DFT results

LaRh$_{2}$AsP (P4/nmm, No. 129); r²SCAN; average QTAIM atomic volume of La: 20.1 Å³; average QTAIM atomic volume of Rh: 17.6 Å³; average QTAIM atomic volume of As: 18.5 Å³; average QTAIM atomic volume of P: 15.3 Å³
Ti$_{6}$ZnSb$_{2}$ (P-62m, No. 189); r²SCAN; average QTAIM atomic volume of Ti: 13.2 Å³; average QTAIM atomic volume of Zn: 22.0 Å³; average QTAIM atomic volume of Sb: 30.1 Å³
C$_{15}$H$_{17}$F$_{2}$NO (P-1, No. 2); r2SCAN+rVV10; average QTAIM atomic volume of C: 9.0 Å³; average QTAIM atomic volume of H: 6.3 Å³; average QTAIM atomic volume of O: 14.2 Å³; average QTAIM atomic volume of N: 11.4 Å³; average QTAIM atomic volume of F: 15.8 Å³
FrRb3Na2Bi2 (P3m1); r2SCAN+rVV10; average QTAIM atomic volume of Fr: 51.1 Å³; average QTAIM atomic volume of Rb: 34.5 Å³; average QTAIM atomic volume of Na: 15.0 Å³; average QTAIM atomic volume of Bi: 81.9 Å³
NiMn2O6 (P-31m); r2SCAN+U; average QTAIM atomic volume of Ni: 8.3 Å³; average QTAIM atomic volume of Mn: 6.4 Å³; average QTAIM atomic volume of O: 10.7 Å³
FrSbF$_{6}$ (R-3, No. 148); r²SCAN; average QTAIM atomic volume of Fr: 40.6 Å³; average QTAIM atomic volume of Sb: 8.2 Å³; average QTAIM atomic volume of F: 17.1 Å³
La$_{2}$IrPd$_{3}$Ge$_{4}$ (P-4m2, No. 115); r²SCAN; average QTAIM atomic volume of La: 21.3 Å³; average QTAIM atomic volume of Ir: 22.6 Å³; average QTAIM atomic volume of Pd: 19.8 Å³; average QTAIM atomic volume of Ge: 17.0 Å³
Nb$_{5}$Ru$_{10}$AlB$_{4}$ (P4/m, No. 83); r²SCAN; average QTAIM atomic volume of Nb: 12.7 Å³; average QTAIM atomic volume of Ru: 16.2 Å³; average QTAIM atomic volume of Al: 5.4 Å³; average QTAIM atomic volume of B: 7.2 Å³
Y$_{4}$PdO$_{7}$ (P-1, No. 2); r²SCAN; average QTAIM atomic volume of Y: 12.4 Å³; average QTAIM atomic volume of Pd: 16.4 Å³; average QTAIM atomic volume of O: 13.5 Å³
LaNi$_{2}$Sb$_{2}$ (P4/nmm, No. 129); r²SCAN; average QTAIM atomic volume of La: 22.1 Å³; average QTAIM atomic volume of Ni: 15.3 Å³; average QTAIM atomic volume of Sb: 24.3 Å³
ZrMnAl$_{2}$ (Cmcm, No. 63); r²SCAN; average QTAIM atomic volume of Zr: 16.0 Å³; average QTAIM atomic volume of Mn: 20.8 Å³; average QTAIM atomic volume of Al: 15.6 Å³
RuPd4Zn5 (Pmmm); r²SCAN; average QTAIM atomic volume of Ru: 16.6 Å³; average QTAIM atomic volume of Pd: 16.5 Å³; average QTAIM atomic volume of Zn: 11.1 Å³
Ba$_{2}$MgPt$_{4}$Ge$_{3}$ (P-4m2, No. 115); r²SCAN; average QTAIM atomic volume of Ba: 23.9 Å³; average QTAIM atomic volume of Mg: 6.4 Å³; average QTAIM atomic volume of Pt: 26.3 Å³; average QTAIM atomic volume of Ge: 17.4 Å³
CaRhSn$_{5}$ (P4/mmm, No. 123); r²SCAN; average QTAIM atomic volume of Ca: 14.2 Å³; average QTAIM atomic volume of Rh: 20.7 Å³; average QTAIM atomic volume of Sn: 27.0 Å³
Ca$_{2}$VO$_{4}$Cl (Pbcm, No. 57); r²SCAN; average QTAIM atomic volume of Ca: 12.3 Å³; average QTAIM atomic volume of V: 7.2 Å³; average QTAIM atomic volume of O: 15.4 Å³; average QTAIM atomic volume of Cl: 30.2 Å³
Pd2Au6Al (C2/m); r²SCAN; average QTAIM atomic volume of Pd: 17.1 Å³; average QTAIM atomic volume of Au: 18.2 Å³; average QTAIM atomic volume of Al: 5.7 Å³
La$_{12}$InGe$_{5}$ (Immm, No. 71); r²SCAN; average QTAIM atomic volume of La: 30.2 Å³; average QTAIM atomic volume of In: 47.0 Å³; average QTAIM atomic volume of Ge: 31.4 Å³
Cs$_{2}$MnU$_{2}$Te$_{6}$ (C2/m, No. 12); r2SCAN+rVV10; average QTAIM atomic volume of Cs: 40.4 Å³; average QTAIM atomic volume of Mn: 14.8 Å³; average QTAIM atomic volume of U: 22.8 Å³; average QTAIM atomic volume of Te: 46.9 Å³
Fe$_{7}$Ga$_{12}$ (P-1, No. 2); r²SCAN; average QTAIM atomic volume of Fe: 12.5 Å³; average QTAIM atomic volume of Ga: 14.9 Å³
TiV(PO4)3 (R3c); r²SCAN; average QTAIM atomic volume of Ti: 6.6 Å³; average QTAIM atomic volume of V: 6.2 Å³; average QTAIM atomic volume of P: 2.8 Å³; average QTAIM atomic volume of O: 15.8 Å³
MnPd14Sn (P4/mmm); r²SCAN; average QTAIM atomic volume of Mn: 10.9 Å³; average QTAIM atomic volume of Pd: 15.5 Å³; average QTAIM atomic volume of Sn: 14.6 Å³
CuMg$_{2}$V$_{2}$O$_{8}$ (P2$_{1}$/c, No. 14); r²SCAN; average QTAIM atomic volume of Cu: 9.2 Å³; average QTAIM atomic volume of Mg: 4.7 Å³; average QTAIM atomic volume of V: 7.4 Å³; average QTAIM atomic volume of O: 13.8 Å³
CaMg2Se3 (Immm); r²SCAN; average QTAIM atomic volume of Ca: 13.1 Å³; average QTAIM atomic volume of Mg: 6.4 Å³; average QTAIM atomic volume of Se: 36.2 Å³
LiPt2 (Fd-3m); r²SCAN; average QTAIM atomic volume of Li: 3.9 Å³; average QTAIM atomic volume of Pt: 23.1 Å³
C$_{6}$H$_{6}$CaCl$_{2}$N$_{2}$O (Pc, No. 7); r2SCAN+rVV10; average QTAIM atomic volume of Ca: 12.7 Å³; average QTAIM atomic volume of C: 9.8 Å³; average QTAIM atomic volume of O: 18.3 Å³; average QTAIM atomic volume of N: 16.2 Å³; average QTAIM atomic volume of H: 5.1 Å³; average QTAIM atomic volume of Cl: 34.5 Å³
Gd(SO$_{4}$)(OH) (P2$_{1}$/c, No. 14); r²SCAN; average QTAIM atomic volume of Gd: 14.1 Å³; average QTAIM atomic volume of H: 2.2 Å³; average QTAIM atomic volume of S: 3.3 Å³; average QTAIM atomic volume of O: 13.6 Å³
SrGa (P-1, No. 2); r²SCAN; average QTAIM atomic volume of Sr: 22.7 Å³; average QTAIM atomic volume of Ga: 36.1 Å³
Y2Pt3AgSi4 (P-4m2); r²SCAN; average QTAIM atomic volume of Y: 15.1 Å³; average QTAIM atomic volume of Pt: 25.0 Å³; average QTAIM atomic volume of Ag: 18.1 Å³; average QTAIM atomic volume of Si: 12.8 Å³
SrCa(SO$_{4}$)$_{2}$ (P-3m1, No. 164); r²SCAN; average QTAIM atomic volume of Sr: 17.1 Å³; average QTAIM atomic volume of Ca: 12.4 Å³; average QTAIM atomic volume of S: 3.4 Å³; average QTAIM atomic volume of O: 16.6 Å³
C$_{14}$H$_{15}$NO$_{2}$S$_{2}$ (P2$_{1}$, No. 4); r2SCAN+rVV10; average QTAIM atomic volume of C: 11.3 Å³; average QTAIM atomic volume of H: 6.5 Å³; average QTAIM atomic volume of O: 18.5 Å³; average QTAIM atomic volume of N: 16.2 Å³; average QTAIM atomic volume of S: 12.2 Å³
Ba$_{6}$PN$_{2}$I$_{3}$ (C2/m, No. 12); r2SCAN+rVV10; average QTAIM atomic volume of Ba: 28.7 Å³; average QTAIM atomic volume of P: 41.1 Å³; average QTAIM atomic volume of N: 22.9 Å³; average QTAIM atomic volume of I: 49.2 Å³